Within r2SCAN, ZrFeIr (Imma) is found to have an incompressibility of 197 GPa.

Within r2SCAN, SrAg6O4 (Pnna) is found to have an incompressibility of 68 GPa.

Y$_{2}$RhGa (P2$_{1}$/m, no. 11) was studied in r2SCAN+rVV10, where its incompressibility equals 82 GPa.

Within r2SCAN, ZrGaGe (I4$_{1}$/amd, no. 141) is found to have an incompressibility of 111 GPa.

Within r2SCAN, Y$_{2}$Zr$_{2}$N$_{3}$ (C2/m, no. 12) is found to have an incompressibility of 165 GPa.

Within r2SCAN+rVV10, stannite Cu$_{2}$HgSnSe$_{4}$ (I$\bar{4}$2m, no. 121) is found to have an incompressibility of 64 GPa.

brownmillerite barium indium oxide was studied in r2SCAN, where its incompressibility equals 103 GPa.

Within r2SCAN+rVV10, In$_{36}$RuTe$_{17}$Se$_{18}$ (Cm, no. 8) is found to have an incompressibility of 27 GPa.

Within r2SCAN, HfRuGe$_{2}$ (Pbam, no. 55) is found to have an incompressibility of 177 GPa.

Within r2SCAN, Fe$_{7}$PtSe$_{16}$ (R$\bar{3}$, no. 148) is found to have an incompressibility of 115 GPa.

Within r2SCAN+rVV10, AgGaSnSe4 (I-4) is found to have an incompressibility of 35 GPa.

Within r2SCAN, Hf$_{4}$Bi$_{3}$Te (Pmmn, no. 59) is found to have an incompressibility of 37 GPa.

Within r2SCAN, Ti$_{3}$TaN$_{2}$ (P2$_{1}$/m, no. 11) is found to have an incompressibility of 227 GPa.

SrV$_{4}$O$_{10}$ (P$\bar{1}$, no. 2) was studied in r2SCAN+U, where its incompressibility equals 100 GPa.

Within r2SCAN+U, Li$_{2}$Cu$_{5}$Si$_{4}$O$_{14}$ (P$\bar{1}$, no. 2) is found to have an incompressibility of 84 GPa.

WGa31Sb24As8 (Cm) was studied in r2SCAN+rVV10, where its incompressibility equals 60 GPa.